Simulation summary

α-cristobalite SiO2(101) with 4.9 F per nm², etch step (*O)2SiF2 + CH3F(g) → (*O)SiF3 + *OCH3 (CH3F breaking the Si-O back bond; once the site has reacted with 1 HF), 1.63 nm² cell by HSE06-D3(BJ)//r2SCAN+rVV10 (remark: not checked against measurements) → adsorption energy ΔE$_{ads}$ of the unreacted species (more negative = more strongly bound) -0.23 eV, product energy relative to the separated reactants -0.23 eV, ΔE$_r$ for the best of the sites examined (separated reactants to product) -0.34 eV
hydroxylated α-Al$_2$O$_3$(0001) with 15.3 bridging OH/nm², reaction O-H* + HfCl4 → O-HfCl3* + HCl (first ligand exchange), 1.37 nm² cell by ωB97M-V//r2SCAN+rVV10 (remark: not checked against measurements) → E$_{ads}$ of the unreacted molecule (negative = bound) -2.85 eV, reaction energy ΔE, separated reactants → separated products, at the most favorable site found -2.07 eV